DFT results

monoclinic aluminum indium gallium nitride (AlIn2GaN4) (space group #8), superlattice with 1/1 periodicity; r²SCAN; directional harmonic mean hole mass ⟨1/m_h*⟩⁻¹ 0.334 m0
orthorhombic Mn-Fe-Co compound MnFe6Co (space group #38); GGA-PBEsol; formation energy from the elements 0.03 eV/atom
Ge3Sn (space group P3m1); rVV10 (remark: doubtful: it includes the strain energy of another functional's geometry); formation energy from the elements 0.08 eV/atom
trigonal Al2 As2 Bi1 In1 (space group #156); LAK (remark: doubtful: it includes the strain energy of another functional's geometry); formation energy from the elements -0.23 eV/atom
rhombohedral Pt3 S1 Sn2 Te1 (space group #160); MACE-MPA-0 (machine-learned potential) (remark: doubtful: it relaxed to a cell whose proportions differ from the given one's by over 8%); formation energy from the elements -0.28 eV/atom
Bi1 Sb1 Se2 Te1, isolated sheet, parallel bilayer, Se-on-Sb stacking; PBE+D3(BJ); a 4.146 Å; ⟨d_NN⟩ 2.900 Å; thickness t measured between outermost atomic centres 17.26 Å; centre-to-centre interlayer spacing 10.02 Å
YAl2SiGe (space group P-3m1), 2 + 2 superlattice; GGA-PBEsol; average volume per atom 20.0 Å³ per atom
orthorhombic palladium nickel germanide (PdNiGe2) (space group #26); GGA-PBE; density 8.503 g/cm^3; ⟨d_NN⟩ 2.424 Å; a 3.542 Å; b-axis length 6.110 Å; unit-cell parameter c 5.603 Å; average distance between Pd and its 10 nearest neighbours 2.726 Å
tetragonal V-W-Fe-Al compound VWFe4Al2 (space group #123), superlattice with 1/1 periodicity; r²SCAN (remark: doubtful); DOS within ~0.4 eV of E_F 0.476 states/eV per atom; spin polarisation near the Fermi level 77.71 %
tungsten disulfide (WS2), isolated sheet, bilayer, 180° twist, S on top of W; LDA; calculated band gap 1.34 eV
NbOS, sheet, two layers, turned 180°, O over a hollow; r²SCAN (remark: doubtful); electron work function 6.11 eV
Sn4TeSSe2 (space group P4/mmm), 1 + 1 superlattice; r²SCAN (remark: doubtful: it includes the strain energy of another functional's geometry); formation energy from the elements -0.35 eV/atom
monoclinic S3 Sn1 Te1 Zr1 (space group #4), superlattice with 4/4 periodicity; r²SCAN; average distance between Sn and its 4 nearest neighbours 2.501 Å; average distance between Zr and its 4 nearest neighbours 2.502 Å
NbW2CrAs2 (space group P4mm); GGA-PBE; average volume per atom 16.0 Å³ per atom
bismuth telluride (Bi2Te3), isolated sheet, bilayer, 180° twist, Te on top of Te; PBE+D3(BJ); interlayer binding energy of the bilayer 0.225 J m⁻²
tetragonal PTO; MACE-MPA-0 (machine-learned potential); formation energy from the elements -2.48 eV/atom [expt.: formation enthalpy -1198.7 kJ/mol (macedonite, 298.15 K)]
monoclinic potassium thallium lead iodide (KTlPb2I6) (space group #12), superlattice with 2/2 periodicity; GGA-PBEsol; average volume per atom 40.3 Å³ per atom
tetragonal strontium calcium iron oxide (SrCaFe2O4) (space group #123), superlattice with 2/2 periodicity; GGA-PBEsol; formation energy from the elements -2.07 eV/atom
orthorhombic Cd3 S1 Se1 Te1 (space group #25), superlattice with 2/2 periodicity; GGA-PBEsol; average volume per atom 28.9 Å³ per atom
tetragonal Mn-Co-Pt-Ni compound MnCoPtNi (space group #123); GGA-PBEsol; magnetic moment 1.31 μ_B/atom
Se1 Sn1 Te1, isolated sheet, bilayer, 180° twist, Te on top of Te; LDA (remark: doubtful); electron work function 5.59 eV
monoclinic Ga1 Sb1 Se3 (space group #9); RPBE; calculated band gap 1.17 eV
SnPbSSe (space group Pmn21), 4 + 4 superlattice; rVV10; average distance between Pb and its 3 nearest neighbours 2.977 Å
monoclinic As1 Ga3 P1 Sb1 (space group #8); GGA-PBEsol; formation energy from the elements -0.25 eV/atom
tetragonal Ge1 O8 Si1 Zr2 (space group #82); r²SCAN; average volume per atom 10.2 Å³ per atom
rhombohedral yttrium orthoaluminate (YAlO3) (space group #167); PBE0@PBE; calculated band gap 7.77 eV
MgSn2I6 (space group P-31m); PET-OMat-S+D3(BJ) (machine-learned potential); c44 15.72 GPa; highest phonon frequency at q = 0 for the cell used in the calculation 184.8 1/cm; polycrystalline Poisson's ratio ν (Hill average) 0.333; polycrystalline longitudinal elastic wave velocity v_l 2.844 km/s; shear sound speed (polycrystalline) 1.422 km/s; Debye characteristic temperature from elastic data 141.2 K
orthorhombic Co-Pt-Cu compound CoPtCu (space group #44); GGA-PBEsol; density 14.14 g/cm^3; ⟨d_NN⟩ 2.561 Å; a 2.657 Å; b-axis length 3.614 Å; unit-cell parameter c 7.769 Å; average distance between Cu and its 12 nearest neighbours 2.602 Å
Pt2 Se1 Te1, isolated sheet, bilayer, 180° twist, Se on top of Pt; LDA; calculated band gap 0.00 eV
S1 Te1 W1, isolated sheet, bilayer, 180° twist, S above a hollow site; optB86b-vdW (remark: doubtful); VBM depth below vacuum 3.37 eV
monoclinic As1 Ga2 In2 Sb3 (space group #8), superlattice with 1/1 periodicity; LDA; formation energy from the elements -0.13 eV/atom
NiCuIn (space group P3m1); GGA-PBEsol; density 8.958 g/cm^3; ⟨d_NN⟩ 2.511 Å; a 2.910 Å; unit-cell parameter c 5.991 Å; average distance between In and its 12 nearest neighbours 2.801 Å